Calculated properties

Ba2 Br1 Sb1 (#166)
functional: HSE06
calculated energy band gap: 1.55 eV

In1 La1 O3 (#194), +2.4% equibiaxial strain in (0001)
functional: HSE06
calculated energy band gap: 3.61 eV

Cu3 O2 Tl1 (#3), external pressure of 20 GPa
functional: mTASK
calculated energy band gap: 0.00 eV

CdLuNO (Pmma)
functional: DD-RSH-CAM
calculated energy band gap: 2.21 eV

Al2 Hg1 (#225)
functional: PBEsol
calculated energy band gap: 0.00 eV

Ba1 In1 Li1 Sb2 (#119)
functional: LDA
calculated energy band gap: 0.00 eV

Ag1 Ba1 P1 (#109)
functional: HSE06
calculated energy band gap: 0.87 eV

Ce2N2Se (P-3m1), -3% biaxial strain in the (0001) plane
functional: PBEsol+SOC
calculated energy band gap: 0.71 eV

HgCdSe2 (Pmc21)
functional: B3PW91
calculated energy band gap: 0.95 eV

Ac1 Na2 S2 Te2 Y1 (#10)
functional: HSE06
calculated energy band gap: 2.33 eV

ordered Mg₀.₈Zn₀.₂S₀.₆Se₀.₄ (#160), +0.5% equibiaxial strain in (0001)
functional: SCAN0
calculated energy band gap: 4.26 eV

Cu1 Ga1 Zr4 (#97)
functional: HISS
calculated energy band gap: 0.00 eV

GeSbS3 (R-3), on the lattice of GeSbSe3
functional: HSE06+D3(BJ)
calculated energy band gap: 1.28 eV

C2 N4 Sr1 Zn1 (#63)
functional: PBEsol
calculated energy band gap: 2.96 eV

Ga1 Sb3 Zr2 (#115), [100]–[001] shear strain: +2.4%
functional: HSE06
calculated energy band gap: 0.00 eV

Mo2Rh (I4/mmm)
functional: HSE06
calculated energy band gap: 0.00 eV